When Mg on Si's site next to N on C's site in 4H-SiC (space group P63mc) (4H polytype, charge 0, spin 1/2, on the hexagonal site of C and the quasi-cubic site of Si, about C1 symmetry) is calculated with r2SCAN on HSE06 geometries, the summed spin population Σρ(C) is 0.91 electrons, the summed spin population Σρ(Mg) is 0.05 electrons, the summed spin population Σρ(N) is 0.01 electrons and the summed spin population Σρ(Si) is 0.03 electrons.